Ni5Ga3Sn2 (space group Cmcm, orthorhombic), DFT-r2SCAN optimised structure, a0 < c0 < b0 by DFT-PBEsol => ballistic conductance per area (across the (001) plane) 0.460 ×10¹⁵ S/m², ballistic conductance per area (across the (100) plane) 0.704 ×10¹⁵ S/m², ballistic conductance per area (across the (010) plane) 0.504 ×10¹⁵ S/m², ballistic conductance per area (across the (110) plane) 0.704 ×10¹⁵ S/m², ballistic conductance per area (across the (101) plane) 0.694 ×10¹⁵ S/m², ballistic conductance per area (across the (011) plane) 0.500 ×10¹⁵ S/m²
Al in place of one Cu atom 4.1 Å below the Cu(111) surface by BEEF-vdW on rescaled rev-vdW-DF2 geometries (remark: the same calculation in rev-vdW-DF2 missed its lab check on pure metals) => substitution energy (Al taken from solid Al, Cu returned to solid Cu) -0.68 eV
HfO2 (amorphous, 6.7 surface OH per nm²), F atom (bonded to Hf of the surface) of reacted ClF3 (split into ClF (with no bond to the surface) and 2 × F (on Hf)), adsorbed at a surface density of 0.84 × 10¹⁴ per cm² by PBEsol ΔSCF on r2SCAN+rVV10 geometries (remark: not checked against measurements; one small patch, and a learned potential made the glass; other products may be lower) => core-level F 1s binding-energy shift (relative to F bonded to Cl in gaseous ClF3, the mean over its unlike such atoms) -4.87 eV
Al (space group Fm-3m, cubic), unsupported Ø 2.66 nm nanowire with [110] axial orientation, made, periodic cell containing 99 atoms by DFT-r2SCAN => mean change in bond length on relaxing from the ideal cut -0.2 %, largest distance between nuclei across the wire 26.3 Å
the reaction Mo(acac)3(g) + 3/2 H2(g) → Mo(s) + 3 CH3CCC(CH3)O(g) + 3 H2O(g), acac: acetylacetonate by ωB97M-V with measured sublimation enthalpies (remark: this method missed its lab check) => reaction enthalpy at 298 K 5.94 eV
reaction in which H2SO5 oxidizes the Si-Si bond of the silicon model cluster Si(SiH3)F2-SiH3 in water, extra explicit H2O: 3, etchant: 1 M and preassociated, oxidation: multistep by PBE0-D3(BJ)/SMD//B3LYP-D4 (remark: this method missed its lab check; the change with temperature is unreliable) => log10 of the Eyring rate per bond in s⁻¹ (80 °C, 1 mol/L of preassociated etchant) 1.2, log10 of the Eyring rate per bond in s⁻¹ (130 °C, 1 mol/L of preassociated etchant) 1.4
amorphous form of Ga2O3, O atom (bonded to 3 Ga; 3.38 Å from the defect) at interstitial H (charge +1; as a hydroxyl; nearest metals Ga at 2.5 Å, Ga at 2.6 Å, Ga at 2.9 Å, Ga at 3.0 Å and Ga at 3.3 Å) by LAK on r2SCAN geometries (remark: such values missed their lab check; a learned potential made the glass) => quadrupole coupling C_Q of ¹⁷O 5.77 MHz
clean TiN(100) versus amorphous HfO2 with a surface OH density of 6.7 per nm², initial uptake of ZrCl4 with no inhibitor, p_precursor = 10 Pa by transition-state theory on rev-vdW-DF2//r2SCAN+rVV10 (no better than guessing on published processes) (remark: this method missed its lab check on sticking probabilities; first steps on ideal surfaces, not a film's selectivity; one patch of a glass that a learned potential made; this approach missed its lab check on selectivity; uptake on HfO2 may be too high; uptake on TiN(100) may be too high) => log10 of the uptake rate on TiN(100) over that on HfO2 (150 °C) 0.0, log10 of the uptake rate on TiN(100) over that on HfO2 (250 °C) 0.0, log10 of the uptake rate on TiN(100) over that on HfO2 (350 °C) 0.0
rutile TiO2 (space group P42/mnm), Cu on Ti's site, charge +2, spin 5/2, about C1 symmetry by r2SCAN on HSE06 geometries (remark: a lower, rearranged state exists) => net spin on all the Cu atoms 1.03 electrons, net spin on all the O atoms 4.12 electrons, net spin on all the Ti atoms -0.15 electrons
gaseous MnH(CO)5, name: pentacarbonylhydridomanganese by ωB97X-D3(BJ) => Mn-H distance 1.567 Å, shortest Mn-C distance (center to ligand) 1.843 Å, longest Mn-C distance (center to ligand) 1.850 Å, smallest C-Mn-C angle 89 degrees, largest C-Mn-C angle 166 degrees, smallest C-Mn-H angle 83 degrees
MgO (space group Fm-3m, cubic), shear plane (001), shear direction [110], remaining stresses zero by DFT-PBEsol (remark: not checked against measurements) => engineering shear strain at the peak stress 24.5 %
hydroxylated α-Al2O3(0001) (15.3 bridging OH/nm²), surface O atom (bonded to H and 2 Al, and to Ti of the adsorbate; donating 2 H bonds to O; level with the adsorbate-free surface's top heavy atom; O-Al 1.86 to 2.02 Å, O-adsorbate Ti 2.20 Å) beside the adsorbed product of the step O-H* + TiCl4 → O-TiCl3* + HCl, adsorbed at a surface density of 0.73 × 10¹⁴ per cm² by HSE06 ΔSCF on r2SCAN+rVV10 geometries (remark: its lab check passed, but had no case like this; the product may have lower forms) => core-level O 1s binding energy (from the vacuum level of the adsorbate-free surface, calibrated to one measured line) 535.81 eV, core-level O 1s binding-energy shift (relative to the substrate's own line) 1.66 eV
SiHCl2* → SiHCl* + Cl* on W(110) by optB88-vdW//rev-vdW-DF2 (remark: the same calculation in rev-vdW-DF2 missed its lab check; the saddle is mainly another motion than the bond's breaking) => activation barrier from the adsorbed reactant 0.03 eV
breaking of the Si–C bond in Si(OH)3-CH2SiH3 (model cluster for SiC or SiCO) by aqueous HF, dissociative route in 1 M etchant with 3 extra explicit solvent waters by r2SCAN-D4/SMD//B3LYP-D4 (remark: this method missed its lab check; no saddle was found, so a constrained structure stands in for it) => Gibbs energy of the third transition state relative to the separated reactants (Si-F forms and 3 H transfers, 25 °C) 127.6 kJ/mol
the aqueous cleavage of the Si-Si bond of Si(OSiH3)(SiH3)(OH)-SiH3 (a cluster model of silicon with oxygen) by F⁻, 3 further explicit waters, etchant at 1 mol/L, associative path by PBE0-D3(BJ)/SMD//B3LYP-D4 (remark: this method missed its lab check) => Gibbs energy of the reactant complex relative to the separated reactants (25 °C) 16.4 kJ/mol, Gibbs energy of the first transition state relative to the separated reactants (Si-F forms, 25 °C) 52.3 kJ/mol, Gibbs energy of the intermediate relative to the separated reactants (adduct, 25 °C) 31.6 kJ/mol, Gibbs energy of the second transition state relative to the separated reactants (Si-Si breaks and H transfer, 25 °C) 49.7 kJ/mol, Gibbs energy of the product complex relative to the separated reactants (25 °C) -65.2 kJ/mol
vacancy-compensated La-doped ZrO2 (monoclinic, P21/c) with 6.25% La on cation sites and 1.56% vacancies on O sites, on a (001) polar-phase template at +3% epitaxial strain, in its own energetically favored orientation, one Zr30La2O63 quasirandom configuration by r2SCAN+rVV10 => mean Born effective charge of La 4.32 e, mean Born effective charge of Zr 5.27 e, mean Born effective charge of O -2.65 e
Σ75 (7-51)[11-2] symmetric tilt grain boundary in rock-salt TiC by RPBE (remark: not checked against measurements) => work of separation 3.15 J/m²
indium zinc oxide (amorphous, 1 In per 1 Zn), O atom (bonded to 2 In and 2 Zn; 3.55 Å from the defect) at an O vacancy (charge 0; the missing O was bonded to 4 In; nearest metals In at 1.9 Å, In at 2.1 Å, In at 2.2 Å, In at 2.4 Å and Zn at 3.5 Å) by DFT-r2SCAN (remark: not checked against measurements; a learned potential made the glass; it may ionize in a larger cell; with the core hole its sign may differ) => initial-state O 1s binding-energy shift (relative to its element's mean in the defect-free film) -0.15 eV, initial-state O 1s binding-energy shift (relative to the same atom without the defect) 0.09 eV
amorphous In-Ga-Zn-O (In:Ga:Zn = 2:2:1), O atom (bonded to 1 In and 2 Ga; 2.82 Å from the defect) at interstitial H (charge -1; as H on metal; nearest metals Ga at 1.6 Å, Ga at 2.4 Å, Zn at 2.5 Å, Zn at 3.0 Å and In at 3.5 Å) by HSE06 on r2SCAN geometries (remark: such values missed their lab check; a learned potential made the glass; usually not the lowest form at this charge; includes a lasting rearrangement of the glass) => quadrupole coupling C_Q of ¹⁷O 5.92 MHz
the gas-phase reaction Ru(C2H5)Cp(CO)2 + SiH(OSiH3)3 → Ru(Si(OSiH3)3)Cp(CO)2 + C2H6, second reactant: a molecular model of a hydride; surface modeled: silica by PBE0-D3(BJ)//ωB97X-D3(BJ) (remark: not checked against measurements; part of the path wasn't followed, so the barrier may be higher; a far lower saddle may exist) => activation enthalpy at 298 K (from separated reactants, singlet path) 101.2 kJ/mol
Si-I, substitutional manganese dopant (Mn_{Si}), μ_tot(q = 0) = 3 μB, μ_tot(q = -1) = 4 μB by DD-r2SCAN (remark: may be a broken-symmetry spin state; such values missed their lab check) => vertical emission energy if radiative (electron capture at charge 0) 0.41 eV, vertical photoionization energy (electron release from charge -1) 0.61 eV, vertical emission energy if radiative (hole capture at charge -1) 0.54 eV, vertical photoionization energy (hole release from charge 0) 0.74 eV
fragmentation of adsorbed SiI2CH3 into CH3 and SiI2 adspecies on Si-terminated TiSi2(111), Strukturbericht C54 by rev-vdW-DF2 (remark: this method missed its lab check) => activation barrier from the adsorbed reactant 0.98 eV
bond scission in CH3CH2CH2* yielding CH3CH2CH* + H* on Si-terminated HfSi(210) (axes chosen so that b < c < a) by optB88-vdW//rev-vdW-DF2 (remark: the same calculation in rev-vdW-DF2 missed its lab check) => activation barrier from the adsorbed reactant 0.78 eV
monoclinic ZrO2 (space group P21/c, monoclinic), pair made of an interstitial hydrogen atom and a fluorine-for-oxygen substitution (H_{i}–F_{O}), charge 0, at a 3-fold site of O, C1 symmetry, atom: the defect's F, with 1 H, 3 Zr and 5 O as neighbours by DFT-r2SCAN => on-site force constant (stiffest axis, with all other atoms held) 13.4 eV/Å², on-site force constant (middle axis, with all other atoms held) 7.76 eV/Å², on-site force constant (softest axis, with all other atoms held) 5.13 eV/Å²